Computed values

Crystal & Symmetry & Method & Result \\
\hline
Sr$_2$Cu$_6$As$_3$ & P-62m, hexagonal & r2SCAN & first-neighbor distance r(Cu–As) 2.39 Å; first-neighbor distance r(Sr–As) 3.22 Å \\
BaMn$_2$(PO$_4$)$_2$ & C2, monoclinic & r2SCAN+U & volume 15.2 Å³/atom \\
Na2NiVF7 & Imma & r2SCAN+U shifted to the HSE06 gap & refractive index in the long-wavelength limit 1.46; high-frequency relative permittivity 2.12; RI at 589 nm 1.47; birefringence Δn at long wavelengths 0.012; birefringence value (Δn) at λ = 589 nm 0.012; ν$_d$ 66 \\
Mn$_3$Fe(PO$_4$)$_4$ & Cm, monoclinic & HSE06 & largest magnitude of the magnetisation integrated over one Fe-centred atomic sphere 4.03 μ_B; largest magnitude of the magnetisation integrated over one Mn-centred atomic sphere 3.29 μ_B \\